{"formula": "H-terminated Si(100)-(2×1), one H per dimer atom", "case": "etch step H(g) → H (on its neighbour Si), with the surface's Si-Si parted (the first reaction of H• near the Si-Si dimer bond of (*O)(*Si)(*SiH)SiH; O inserted in one of its back bonds), 1.18 nm² surface cell", "xc": "r2SCAN+rVV10", "zero-point correction to the reaction energy (from the separated reactants to the product) [eV]": 0.18}
{"formula": "otherwise clean silicon (001)-2×1 surface with one germanium atom just beneath the site", "case": "reaction BH2* → BH* + H* (decomposition of an adsorbed fragment; the group's H moves to a surface Si atom that is three or more bonds from its site, and its B atom bonds to a surface Si atom that is two bonds from its site) at the two atoms of one dimer (Si-BH2 and Si-H), 2.36 nm² surface cell", "xc": "r2SCAN+rVV10", "remark": "the path was followed in a higher electronic state; the surface rearranged as it relaxed", "zero-point correction to the reaction energy [eV]": 0.01}
{"formula": "amorphous Si3N4", "case": "reaction Si-N + H2S → Si-SH + H-N of one molecule with one Si-N bond, at one 1.65 Å bond picked as typical, with the attacked Si bonded to 4 N, and the leaving N to 2 Si at an angle of 129° to the bond", "xc": "r2SCAN+rVV10", "remark": "a learned potential made the glass; other bonds change too; the attacked bond doesn't fully break", "zero-point correction to the reaction energy (from the free gas and the empty glass) [eV]": 0.23}
{"formula": "a-SiBCN containing 8 at.% H (Si28B24N54C8H10 cell)", "case": "reaction B-N + HF → B-F + H-N of one molecule with one B-N bond, at one 1.44 Å bond picked for a low transition state, with the attacked B bonded to 3 N, and the leaving N to 1 H, 1 B and 1 Si at angles of 116° and 118° to the bond", "xc": "r2SCAN+rVV10", "remark": "the glass is a bond-switching model; this glass's gap and easiest reactions may be those of defects; the attacked bond doesn't fully break", "zero-point correction to the reaction energy (from the free gas and the empty glass) [eV]": 0.13}
{"formula": "amorphous SiO2 with 4.1 × 10¹⁴ Si-CH3 groups/cm²", "case": "etch step (*O)3Si(CH3) + HF(g) + H2O(g) → (*O)2SiF(CH3) + *OH + H2O(g) (HF breaking the Si-O back bond, with H2O as the proton's relay), Si site, reactant r(Si-O) = 1.62, 1.64, 1.67 Å and r(Si-C) = 1.85 Å, rupture of the 1.62 Å bond, A_cell = 1.45 nm²", "xc": "r2SCAN+rVV10", "remark": "may include the release of crowding strain; one patch of a glass that a learned potential made; one site of one small amorphous model", "zero-point correction to the reaction energy (from the separated reactants to the separated products) [eV]": 0.08}
{"formula": "bare amorphous HfO2", "case": "reaction MoO2Cl2 → MoO2Cl* + Cl* (dissociative adsorption), 1.19 nm² cell", "xc": "r2SCAN+rVV10", "remark": "one patch of a glass that a learned potential made", "zero-point correction to the reaction energy (from the separated reactants to the product) [eV]": 0.05}
{"formula": "stepped 4H-SiC(0001) surface with bilayer steps, H-terminated except at the reaction site", "case": "reaction AlCl3(g) → AlCl2* + Cl* (dissociative adsorption) at two neighbouring atoms of a step's edge (bare C and bare C), 2.62 nm² surface cell", "xc": "r2SCAN+rVV10", "zero-point correction to the reaction energy (from the separated reactants to the product) [eV]": 0.05}
{"formula": "otherwise H-covered Ge(001)-2×1, strained by +1.5% in its plane", "case": "reaction Cl* + H* → HCl(g) (recombinative desorption) at neighbouring atoms of two dimers in one row (Ge-Cl and Ge-H), 2.64 nm² cell", "xc": "r2SCAN+rVV10", "zero-point correction to the reaction energy (to the separated products) [eV]": -0.06}
{"formula": "clean α-Al2O3(0001)", "case": "etch step *AlCl2 + HCl(g) → *AlCl2-Cl + H (on 1 O) (HCl splitting its H-Cl bond; once the site has reacted with 2 HCl), 1.37 nm² surface cell", "xc": "r2SCAN+rVV10", "remark": "other bonds change too", "zero-point correction to the reaction energy (from the separated reactants to the product) [eV]": 0.15}
{"formula": "(110) face of rutile TiO2 without adsorbates", "case": "etch step HCl(g) → Cl (on 1 Ti) + H (on 1 O) (HCl splitting its H-Cl bond, starting over Ti and O), 1.15 nm² surface cell", "xc": "r2SCAN+rVV10", "remark": "sensitive to the slab's thickness", "zero-point correction to the reaction energy (from the separated reactants to the product) [eV]": 0.13}
{"formula": "Ag(111) with 0.9 Br per nm² on its terrace", "case": "etch step *Ag + *Br → AgBr(g) (the Ag is an adatom, and takes Br from the terrace), 1.15 nm² cell", "xc": "r2SCAN+rVV10", "zero-point correction to the reaction energy (to the separated products) [eV]": -0.02}
{"formula": "W(110) with a terrace Cl coverage of 3.5 nm⁻²", "case": "etch step *WCl5 + *Cl → WCl6(g) (the W is an adatom, and takes Cl from the terrace), 1.13 nm² surface cell", "xc": "r2SCAN+rVV10", "zero-point correction to the reaction energy (to the separated products) [eV]": -0.03}